First-principles data

Q: What does CCSD(T)//ωB97X-D3(BJ) give for the gas-phase dissociative ionization e⁻ + BCl3(NH3) → BCl2(NH3) + Cl⁺ + 2 e⁻ (remark: not checked against measurements)?
A: The thermochemical threshold at 0 K is 17.87 eV.

Task: estimate the PBE0-D3(BJ)/SMD//B3LYP-D4 with no outer waters result for the aqueous conversion of [CdF2(OH)(H2O)]⁻ (distorted tetrahedral, singlet) to [CdF2(OH)]⁻ (trigonal planar, singlet) (liquid water as the balancing species) (remark: not checked against measurements).
Answer: ΔG⦵ at 25 °C 6.5 kJ/mol

Task: estimate the optB88-vdW on rev-vdW-DF2 geometries result for an ordered monolayer of the sulfonic acid C4H10O3S (R-SO3H → RSO3* + H*, R = butyl, H* on a surface anion) on bare m-HfO2(-111) surface (packing density 2.29 molecules/nm², 1 per supercell) (remark: not checked against measurements).
Answer: energy of reaction per attached molecule starting from the unfunctionalised substrate and the gas (negative if downhill) -3.65 eV

Task: estimate the HSE06 on r2SCAN geometries result for an H atom (of a hydroxyl; nearest O at 1.003 and 1.57 Å; its O has Ga at 1.89 Å (which has 4 O), Ga at 1.92 Å (4 O)) at interstitial H (charge -1; as a hydroxyl; nearest metals Ga at 2.3 Å, In at 2.4 Å, Ga at 2.4 Å, Ga at 2.6 Å and In at 3.0 Å) in amorphous InGaZnO4 (remark: such values missed their lab check, which had only other elements; a learned potential made the glass; metals trap two of the electrons, and in HSE06 such forms are almost never as stable as charge +1; includes a lasting rearrangement of the glass).
Answer: ²H quadrupole coupling C_Q (eQV_zz/h) 0.179 MHz and η_Q 0.10

Task: estimate the r2SCAN+rVV10 result for a surface Rh atom (bonded to 9 Rh, and to Al of the adsorbate; level with the adsorbate-free surface's top heavy atom) beside intact adsorbed AlHMe2 on bare Rh(111) (coverage 1.01 per nm²) (remark: at best metastable, as a reacted form is lower).
Answer: shortest Rh–Rh bond length 2.62 Å, maximum Rh–Rh bond length 2.80 Å and Rh–Al bond length to the adsorbate 2.45 Å

Q: What does PBEsol ΔSCF on r2SCAN+rVV10 geometries give for a surface Ge atom (bonded to 3 Ge, and to Hf of the adsorbate; 0.3 Å below the adsorbate-free surface's top heavy atom) beside the adsorbed product of the step Hf(NMe2)4 → Hf(NMe2)3* + NMe2* on clean Ge(100)-p(2×2) with buckled dimers (adsorbate coverage of 0.78 per nm²) (remark: its lab check passed, but had no case like this; a 3p hole stands in for the 3d one; the product may have lower forms)?
A: The E_B(Ge 3d5/2) (adsorbate-free surface E_vac = 0, calibrated to one experimental line) is 33.50 eV and the Ge 3d5/2 core-level shift with respect to the substrate line is -0.33 eV.

Task: estimate the ωB97X-D3(BJ) result for gaseous WOS2⁻ (doublet, anion of: oxodisulfidotungsten).
Answer: r(W-O) 1.721 Å, centre-to-ligand W–S distance 2.179 Å, O–W–S interatomic angle 118 ° and θ(S–W–S) 123 °

Q: What does r2SCAN meta-GGA give for the 11 O atoms (those within 4 Å of the defect) at interstitial H (charge -1; as H on metal; nearest metals In at 2.0 Å, In at 2.0 Å, In at 2.7 Å, In at 3.1 Å and In at 3.2 Å) in amorphous ternary oxide containing indium and zinc in a mole ratio of 5 to 1 (remark: not checked against measurements; a learned potential made the glass; usually not the lowest form at this charge; includes a lasting rearrangement of the glass; without the cell's charged background, about 0.2 eV higher per unit of positive charge)?
A: The site-averaged initial-state O 1s CLBE shift relative to the same sites without the defect is 0.01 eV.

Task: estimate the rev-vdW-DF2 result for O2 adsorbed on RhAl(110) exposing both Al and Rh atoms (remark: this method missed its lab check on binding energies; some starts fell apart, so it may be short-lived).
Answer: free energy of adsorption with harmonic vibrational contributions at 200 °C and 10 Pa -0.31 eV, free energy of adsorption with harmonic vibrational contributions at 300 °C and 10 Pa -0.07 eV and free energy of adsorption with harmonic vibrational contributions at 400 °C and 10 Pa 0.18 eV

Task: estimate the HSE06 hybrid DFT result for H interstitial inside the layer of free-standing monolayer 2H-WS2.
Answer: equilibrium charge state at midgap 1 e, highest thermodynamically stable charge state 1 e and lower end of the range of stable charges 0.00 e

Q: What does G₀W₀@r2SCAN + r2SCAN relaxation energies give for a Mg-on-C substitution in 3C-SiC (remark: an unsure finite-size correction; not converged with the cell's size; not checked against measurements)?
A: The (+4/+3) level relative to the valence band maximum is 0.71 eV.

Task: estimate the ωB97M-V//ωB97X-D3(BJ) result for gas-phase Cl⁻ elimination from GaCl3(AsH3)⁻ (a complex of weakly interacting fragments) to form GaCl2(AsH3) (remark: not checked against measurements).
Answer: E_diss at 0 K 2.29 eV

Task: estimate the harmonic transition-state theory on RPBE//rev-vdW-DF2 result for the reaction AlH3(N(CH3)3)* → AlH2(N(CH3)3)* + H* on Al-terminated θ-CuAl2(001) precovered with 2.2 acac per nm² (1.83 nm² cell, acac: acetylacetonate) (remark: the layer has a lower arrangement that the search missed; the barrier may be too high, as the path starts above the reactants' lowest state; the layer rearranges into a higher form than its reference, and a lower one may exist; may be too fast, as any rise to the separated fragments isn't counted).
Answer: log₁₀ of the reaction probability per gas-surface collision at 300 °C, without blocking by the layer -15.2

Q: What does RPBE//rev-vdW-DF2 give for dissociation of adsorbed SiH2Cl into SiH2* and Cl* on Si-terminated t-MoSi2(112) (tetragonal) (remark: not checked against measurements)?
A: The energy of reaction with all species adsorbed separately is -0.33 eV.

Task: estimate the PBEsol ΔSCF on r2SCAN+rVV10 geometries result for a Cl atom (bonded to 3 Ir of the surface) of the adsorbed product of the step AlCl3 → AlCl2* + Cl* on clean Ir(111) (adsorbate coverage of 0.98 per nm²) (remark: its lab check passed, but had no case like this; the product may have lower forms).
Answer: Cl 2p3/2 core-electron binding energy (CEBE) from E_F on a scale anchored to one measured line 198.89 eV

Task: estimate the r2SCAN+rVV10 result for Al0.67Sc0.33N:Gd (4.17 cat%), layered hexagonal structure with the layers fixed flat (unstressed, disorder represented by a single Al30Sc16Gd2N48 quasirandom cell).
Answer: average effective coordination number of Al 4.4, average bond length l_av of Al 1.979 Å, average effective coordination number of Sc 4.8, average bond length l_av of Sc 2.118 Å, average effective coordination number of Gd 4.9 and average bond length l_av of Gd 2.244 Å

Q: What does RPBE give for the H2S adsorption complex on clean Ag(111) (molecularly adsorbed at 0.87 per nm²) (remark: the same calculation in r2SCAN+rVV10 missed its lab check)?
A: The adsorption energy, defined as E(adsorbate/surface) − E(surface) − E(free adsorbate) is -0.01 eV.

Q: What does PBE0-D3(BJ) give for the gas-phase reaction In(allyl) → In + allyl?
A: The In-C bond distance to the departing ligand in the reactant complex is 2.539 Å, the total bond order to the leaving ligand (Wiberg-Mayer analysis) is 1.12, the Q_Bader(L), L = leaving ligand, reactant geometry is -0.52 e and the D_e (frozen fragment geometries) is 221 kJ/mol.

Q: What does PBE0-D3(BJ)/SMD//B3LYP-D4 give for the aqueous cleavage of the Si-N bond of SiF3-NHSiH3 (a cluster model of silicon nitride) by HCl (3 further explicit waters, etchant at 1 mol/L, its parts already together, an alternative to the lowest path found, associative path) (remark: this method missed its lab check; ωB97M-V's Si-N barriers are far below those from measured etch rates)?
A: The activation free energy at 25 °C (largest rise from the reactants or any earlier minimum) is 62.5 kJ/mol.

Q: What does PBE0-D3(BJ) on r2SCAN+rVV10 geometries give for one HF molecule in sp²-hybridized amorphous BN (most stable site in a single supercell, center 2.72 Å from the nearest unperturbed host atom, shortest guest–host distance d(H–N) = 1.74 Å) (remark: not checked against measurements; the glass is a bond-switching model; for the intact gas, which may also react with the glass)?
A: The E_sol (vs. free gas, < 0 if bound) is -0.65 eV.

Q: What does harmonic transition-state theory on r2SCAN+rVV10//rev-vdW-DF2 give for the reaction NbF5* + SiH3* → NbF4* + SiH3F* on the Si-terminated NbSi2(10-12) surface (remark: the same calculation in rev-vdW-DF2 missed its lab check on barriers; the saddle is only one stage's, and another may be higher; a lower path, on which other bonds change too, may exist; DFT didn't follow the whole path)?
A: The log10 of the forward rate constant in site⁻¹ s⁻¹ at 200 °C and unit coverages is 2.3, the log10 of the forward rate constant in site⁻¹ s⁻¹ at 300 °C and unit coverages is 4.2, the log10 of the forward rate constant in site⁻¹ s⁻¹ at 400 °C and unit coverages is 5.5 and the log10 of the reverse rate constant in s⁻¹ at 300 °C, per site at unit coverages is -1.0.

Task: estimate the RPBE//r2SCAN+rVV10 result for the reaction Ca* + F* + Hacac(g) → Ca(acac)* + HF(g) at a top Ca atom (originally bonded to 7 F) on (111) surface of CaF2 (1.52 nm² supercell) (remark: not checked against measurements).
Answer: ligand-uptake reaction energy 1.05 eV

Task: estimate the harmonic transition-state theory on rev-vdW-DF2 result for CH2NH* → CH2* + NH* on Al-terminated Al3Ti(110) (remark: this method missed its lab check on barriers).
Answer: log10(k_f/s⁻¹) at 200 °C 4.0, log10(k_f/s⁻¹) at 300 °C 5.7, log10(k_f/s⁻¹) at 400 °C 6.8, log10 of the reverse rate constant in s⁻¹ at 300 °C, per site at unit coverages -5.2 and log10 of the reactive sticking probability at 300 °C 0.0

Q: What does HSE06 hybrid DFT give for substrate-free 1L black phosphorus (phosphorene) with one adsorbed Sb atom?
A: The highest thermodynamically stable charge state is 1 e and the lower end of the range of stable charges is -1 e.

Q: What does r2SCAN+rVV10 give for a Mo atom (in Cl3HMoS; bonded to 3 Cl and S, and to O of the surface) of the adsorbed product of the step O-MoCl4* + H2S → O-MoCl3(SH)* + HCl (earlier: MoCl5 binds at O-H and loses Cl as HCl) on α-cristobalite SiO2(101) with 4.9 single silanols per nm² (coverage 0.61 per nm²) (remark: the product may have lower forms)?
A: The minimum Mo–Cl bond length is 2.26 Å, the longest Mo-Cl bond distance is 2.39 Å, the d_Mo-S is 2.28 Å, the interatomic distance of the Mo-O bond (adsorbate to substrate) is 1.81 Å and the height relative to the topmost heavy atom of the surface before adsorption is 1.4 Å.

Q: What does ωB97M-V//ωB97X-D3(BJ) give for the gas-phase ion-pair formation e⁻ + MoCl4Br → MoCl3Br⁺ + Cl⁻ + e⁻ (remark: not checked against measurements)?
A: The thermochemical threshold at 0 K is 6.97 eV.

Task: estimate the rev-vdW-DF2 result for SiH2I2* → SiHI2* + H* on Si-terminated CoSi2(111) with 16.1 Si/nm² preadsorbed (supercell area of 1.12 nm²).
Answer: d(Si–H) at the transition state for the bond being cleaved 1.73 Å, ν‡ (magnitude of the imaginary frequency, fixed slab) 327 1/cm, transition-state net Bader charge of the adsorbate -0.33 e and zero-point vibrational energy correction to the forward reaction barrier -0.11 eV

Q: What does r2SCAN ΔSCF on r2SCAN+rVV10 geometries give for a C atom (in C4H9S; bonded to 2 H and 2 C; one of 2 alike) of reacted BuSH (split into C4H9S (on W) and H (on W)) on bare W(110) (coverage 0.88 per nm²) (remark: its lab check passed, but had no case like this; other products may be lower)?
A: The C 1s core-electron binding energy (CEBE) from E_F on a scale anchored to one measured line is 284.81 eV.

Q: What does r2SCAN meta-GGA give for a Zn atom (bonded to 4 O; 3.40 Å from the defect) at interstitial H (charge -1; as H on metal; nearest metals Zn at 1.7 Å, In at 1.8 Å, Zn at 2.7 Å, Zn at 2.8 Å and Zn at 2.8 Å) in amorphous ternary oxide containing indium and zinc in a mole ratio of 1 to 1 (remark: such values missed their lab check; a learned potential made the glass; usually not the lowest form at this charge)?
A: The ⁶⁷Zn quadrupole coupling constant (C_Q) is 19.6 MHz and the η_Q is 0.46.

Q: What does r2SCAN with semicore states give for an In atom (bonded to 6 O at 2.12 to 2.61 Å) in amorphous ternary oxide containing indium and gallium in a mole ratio of 3 to 1 (pristine, quenched model 3) (remark: such values missed their lab check, which had only other elements; a learned potential made the glass)?
A: The ¹¹⁵In C_Q is 146 MHz.

Task: estimate the r2SCAN+rVV10 result for a 2-atom aluminum nucleus on the graphene surface (energetically best arrangement flat on the substrate).
Answer: minimum intra-cluster Al-Al bond length 2.95 Å, shortest distance to a surface C atom 2.50 Å, Σq_Bader over the cluster atoms 0.95 e, cluster net spin magnetic moment from Hirshfeld analysis 0.8 μ_B and E_adh (vs. isolated cluster at its as-adsorbed geometry, positive if bound) 0.69 eV

Q: What does HSE06 on r2SCAN geometries give for a Ga atom (bonded to 4 O; 2.93 Å from the defect) at interstitial H (charge +1; as a hydroxyl; nearest metals Zn at 2.5 Å, Zn at 2.5 Å, Zn at 2.5 Å, Zn at 2.9 Å and Ga at 2.9 Å) in amorphous ternary oxide containing gallium and zinc in a mole ratio of 1 to 2 (remark: such values missed their lab check; a learned potential made the glass)?
A: The nuclear quadrupole coupling constant C_Q of ⁷¹Ga is 11.3 MHz.